Computed values

At the HSE06 level, Nb<sub>2</sub>Sr<sub>4</sub>O<sub>9</sub> in P6<sub>3</sub>/m (remark: without LO-TO splitting) shows a highest optical phonon frequency at Γ of 820 cm^-1.
According to r2SCAN, Cu<sub>4</sub>Ca<sub>3</sub>Si<sub>4</sub> in Immm has a mass density of 4.06 g/cm³, an energy relative to competing phases of 6 meV/atom, a crystal binding energy relative to isolated atoms of 4.12 eV atom⁻¹ and a density of states at the Fermi energy of 0.38 per eV per atom.
At the r²SCAN+rVV10 level, K<sub>3</sub>Cu(CN)<sub>4</sub> (potassium tetracyanidocuprate(I)) in R3c shows a mass density of 2.15 g/cm³, an energy relative to competing phases of 63 meV/atom and a crystal binding energy relative to isolated atoms of 5.08 eV atom⁻¹. When it is measured, the density is 2.03 g/cm³.
According to PBEsol, Hf<sub>5</sub>Si<sub>3</sub> in P6<sub>3</sub>/mcm has a B<sub>0</sub> of 149 GPa.
At the r2SCAN level, Ag<sub>4</sub>Mg<sub>2</sub>Sr in I4/mmm shows a formation energy per atom of -0.23 eV atom⁻¹.
At the r2SCAN level, a (10-1) slab of Zr<sub>2</sub>Se<sub>3</sub> in C2/m shows a surface energy of 0.48 J m-2.
At the r²SCAN+U, with HSE06's ε∞ level, Mo<sub>3</sub>FeCs<sub>4</sub>O<sub>12</sub> in Cc shows a highest piezoelectric coupling k² for thickness-longitudinal vibration of 0.8 % and a max. harvester FoM e<sub>31</sub>,f²/ε of 1.0 GPa.
According to Meep, on r²SCAN with the gap of HSE06, galena (PbS) in Fm-3m has a wire-grid polarizer extinction ratio at 248 nm of 25.3 dB and a WGP transmission T (λ = 248 nm) of 53 %.
At the r²SCAN+rVV10 level, a (100) slab of SnAg<sub>2</sub>Te<sub>2</sub>S in Cmc2<sub>1</sub> shows a surface energy of 0.22 J m-2.
According to r2SCAN, C16 Zr2Ni in I4/mcm has a phonon-limited resistivity at 300 K along the most conductive direction (r2SCAN, with any spin-orbit correction) of 78.11 micro-ohm cm.
At the r²SCAN+rVV10 level, sulvanite-type copper tantalum selenide shows an ε(0) of 7.0.
According to r2SCAN, GaPdSm in Pnma has a B<sub>0</sub> of 97 GPa.
According to r²SCAN+rVV10, Sr<sub>3</sub>P<sub>4</sub> in Fdd2 has a κ<sub>lat</sub> along the a axis at 300 K from the phonon Boltzmann equation in r2SCAN of 2.78 W m-1 K-1, a κ<sub>L</sub> along b at 300 K (r2SCAN, phonon BTE) of 2.32 W m-1 K-1, a lattice thermal conductivity κ<sub>L</sub> in the c direction at 300 K from the phonon BTE with the r2SCAN functional of 3.00 W m-1 K-1, a thermal-conductivity-weighted median phonon mean free path at 300 K from r2SCAN BTE calculations of 46.5 nm, a mean κ<sub>lat</sub> at 300 K with no phonon–isotope scattering (r2SCAN phonon BTE) of 2.70 W m-1 K-1 and a τ<sub>4ph</sub>⁻¹/τ<sub>tot</sub>⁻¹ for heat-carrying modes (r2SCAN-BTE, T = 300 K) of 4.9 %.
According to r²SCAN+rVV10, Y2SiP in Cmcm has a net spin moment of 0.00 μB/atom.
According to HSE06, ThK<sub>2</sub>Te<sub>3</sub> in C2/m has a net spin moment of 0.00 μB/atom.
According to HSE06, LaAuO2 in R-3m (remark: without LO-TO splitting) has a highest optical phonon frequency at Γ of 640 cm^-1.